Calculated properties

[r2SCAN+rVV10] 12R-PbI2 (space group R-3m, #166): mean Pb Bader volume = 26.8 Å^3, mean I Bader volume = 49.7 Å^3